First-principles data

| formula | system | method | remark | result |
|---|---|---|---|---|
| Si0.5Ge0.5(100), with OH on each dimer's Si and H on its Ge, on alternate sides of the row | etch step (*GeH)(*Si)2Si(OH) + HBr(g) → (*GeH)(*Si)SiBr(OH) + *SiH (HBr breaking the Si-Si back bond), at a site where one Si atom starts bonded to O at 1.66, Si at 2.35, Si at 2.37, Ge at 2.47 Å, 1.22 nm² cell | RPBE//r2SCAN+rVV10 | not checked against measurements; one random arrangement of the alloy; other bonds change too | product energy with respect to the separated reactants 0.05 eV |
| elementary step SiH2I2* → SiH2I* + I* on the Cl-precovered (8.9 per nm²) Si-terminated IrSi(011) surface, axes b < a < c | slab cell with a surface area of 1.57 nm² | rev-vdW-DF2 | not checked against measurements; it may split as it lands | reaction energy for separately adsorbed reactants and products -1.39 eV |
| the reaction H2* → 2 H* on Al/Rh-terminated RhAl(110) precovered with 8.9 CH3 per nm² | 1.01 nm² cell | RPBE//rev-vdW-DF2 | not checked against measurements | reaction energy for separately adsorbed reactants and products 0.04 eV |
| dissociation of adsorbed SiBrCH3 to adsorbed CH3 and SiBr on Si-terminated HfSi(210) (lattice constants b < c < a) | - | RPBE//rev-vdW-DF2 | not checked against measurements | reaction energy for separately adsorbed reactants and products 1.03 eV |
| amorphous LaAlO3 | reaction Al-O + H2O → Al-OH + H-O of one molecule with one Al-O bond, at one 1.75 Å bond picked as typical, with the attacked Al bonded to 4 O, and the leaving O to 2 Al and 2 La at angles of 85°, 121° and 126° to the bond | r2SCAN+rVV10 | this method missed its lab check on reaction energies; a learned potential made the glass; other bonds change too; the search is unsure in glasses with a metal | energy of reaction from the separated gas molecule and glass, negative when energetically favored 0.17 eV |
| AlOF in the amorphous phase | ligand transfer F* + Zn(C2H5)2 → C2H5* + ZnF(C2H5), which hands C2H5 to a top Al atom (originally bonded to 4 F and 2 O), 1.39 nm² slab cell | r2SCAN+rVV10 | not checked against measurements; one site of one small amorphous model; the ligand ends on another atom; the starting site has a lower form | reaction energy from the most stable bound state found to the separated products 2.48 eV |
| elementary step TiBr2(ads) + H(ads) → TiBr(ads) + HBr(ads) on C54-TiSi2(131) (Si/Ti termination, axes a < b < c) | - | r2SCAN+rVV10//rev-vdW-DF2 | this method puts whole depositions too far uphill | reaction energy for separately adsorbed reactants and products 2.52 eV |
| reaction SiH2F* → SiHF* + H* on Si-terminated ZrSi2(021) (axes c < a < b) | - | rev-vdW-DF2 | not checked against measurements | reaction energy for separately adsorbed reactants and products -0.26 eV |
| fluorinated bixbyite In2O3(111), with 3.4 F per nm² | ligand transfer F* + GaCl3 → Cl* + GaFCl2, which hands Cl to a top In atom (originally bonded to 3 O and 3 F), 1.78 nm² cell | HSE06-D3(BJ)//r2SCAN+rVV10 | not checked against measurements | reaction energy from the separated reactants to the separated products -0.15 eV; reaction energy from the separated reactants to the adsorbed products, before desorption -2.51 eV; product desorption energy 2.36 eV |
| the reaction Sc(N(CH3)2)* + H* → Sc* + HN(CH3)2* on Sc/Si-terminated ScSi(010) (axes c < a < b) | - | r2SCAN+rVV10//rev-vdW-DF2 | this method puts whole depositions too far uphill | reaction energy for separately adsorbed reactants and products 1.39 eV |
| splitting of Al(C2H5)Cl2* into AlCl2* and C2H5* on the Ni2Al3(10-11) surface with aluminum as the outermost layer | - | RPBE//rev-vdW-DF2 | this method puts whole depositions too far uphill | reaction energy for separately adsorbed reactants and products 0.18 eV |
| reaction Ir(MeCp)(chd)* + O* → Ir(MeCp)* + cyclo[CH(O)CHCH2CH2CHCH]* on Ir(100) | chd: 1,3-cyclohexadiene | optB88-vdW//rev-vdW-DF2 | this method puts whole depositions too far uphill; an adsorbate's ring lies on the surface, and has nearly left its metal | reaction energy for separately adsorbed reactants and products -0.79 eV |